DFT results

crystal  symmetry  system  functional  result
tetragonal SnCdSeTe  P4mm, no. 99  -  HISS  calculated E_g 0.00 eV
tetragonal YTi2N3  I4/mmm, no. 139  at 1.5 GPa  LDA  mean density of states in a window of roughly ±0.2 eV centred on E_F 0.390 states/eV per atom
trigonal V2Fe  P-3m1, no. 164  at 2.5 GPa  r2SCAN  lowest optical phonon frequency at Γ (imaginary shown as negative) 253.2 cm^-1
rhombohedral Ir4Bi4Se3S  R3, no. 146  -  DD-r2SCANH  calculated E_g 1.01 eV